First-principles data

* TlCsO (C2/m, monoclinic): DFT (r2SCAN) net magnetization 0.00 μB per atom
* Ir₂NpSi₂ (I4/mmm, tetragonal): DFT (r2SCAN) average volume per atom 17.4 Å3/atom
* VTiGdB₆ (Pmma, orthorhombic): DFT (PBE) net magnetization 0.77 μB per atom
* Ti6OsPt (Pm-3): DFT (PBE) bulk modulus K 160 GPa
* SrCs₂Br₂Cl₂ (I4/mmm, tetragonal): DFT (r2SCAN) net magnetization 0.00 μB per atom
* Na₂TeO₃ (disodium tellurite) (Cc, monoclinic): r2SCANh net magnetization 0.00 μB per atom
* BaHg2Sn2 (P63/mmc): DFT (r2SCAN) ρ 7.89 g/cm3, energy relative to competing phases 73 meV/atom, atomization energy per atom 2.29 eV atom⁻¹, total DOS at the Fermi energy 0.37 per eV per atom
* GaLu₃O₆ (Cmc2₁, orthorhombic): hybrid DFT (HSE06) net magnetization 0.00 μB per atom
* Li7VO4F4 (F-43m): DFT (r2SCAN) net magnetization 0.00 μB per atom
* C3HS5Cl (P1): DFT (r2SCAN) ρ 1.96 g/cm3, energy relative to competing phases 249 meV/atom, atomization energy per atom 3.99 eV atom⁻¹
* Sn₂InLi (P2₁2₁2₁, orthorhombic): DFT (r2SCAN) net magnetization 0.00 μB per atom
* VF4 (P21/c), kelvin: 600: PBEsol+DMFT on the frontier bands at 600 K, paramagnetic paramagnetic DMFT energy gap in a low-energy model of the frontier bands 5.1 eV, persistent local magnetic moment along one axis in the paramagnetic state (frontier-band DMFT) 1 Bohr magnetons, instantaneous local magnetic moment along one axis from DMFT on the frontier bands 1 Bohr magnetons
* CaP (calcium monophosphide) (P6̄2m, hexagonal): DFT (PBE) net magnetization 0.00 μB per atom
* Mo₃Ni₂K₈O₁₆ (C2, monoclinic), double counting: following, kelvin: 600: PBEsol+DMFT at 600 K magnetic-ion contribution to the states at the poorer edge of the DMFT gap (0 if there is no gap or a wide band sets it) 68 %
* AuTlCl₂ (I4/mcm, tetragonal): r2SCAN+rVV10 average volume per atom 26.8 Å3/atom
* VTaO₄ (I4₁md, tetragonal), transition: Curie: PBE+U linear response, mean field Curie temperature T_C in the mean-field approximation (linear-response method) 122 K
* Fe₂KF₆ (Imma, orthorhombic): r2SCAN+U maximal altermagnetic spin-splitting energy 0.06 eV, avg. altermagnetic splitting ΔE_avg 0.018 eV, energy by which the lowest altermagnetic ordering is favored over its best non-AM competitor 0.3 meV per magnetic atom
* AgNdCl₄ (I4₁/a, tetragonal): DFT (r2SCAN) ρ 4.21 g/cm3, energy relative to competing phases 25 meV/atom
* AcBa₃As₃ (R3c, rhombohedral): r2SCAN+rVV10 heat of formation -1.51 eV atom⁻¹
* Gd8C3S6 (P-31m): DFT (PBE) highest magnetic moment on any atom 6.88 Bohr magnetons, saturation magnetic polarisation J_s 0.89 T, magnetic energy difference ΔE = E_other − E_FM (lowest-energy other order) -5 meV per magnetic atom
* ZrSiSb (P4/nmm), compare: mixture: LDA against the same mixture LDA decomposition energy (compound minus competing-phase mixture) -9 meV/atom
* TiSr₂BaS₅ (I4/mcm, tetragonal): r2SCAN+rVV10 calculated bandgap energy 1.45 eV
* K₂SO₃ (potassium sulphite) (P3̄m1, trigonal): hybrid DFT (HSE06) calculated minimum vertical gap between the valence and conduction bands 6.56 eV
* PtFe₃N (Pm3̄m, cubic): DFT (r2SCAN) shear modulus 73 GPa, Young's modulus of elasticity 197 GPa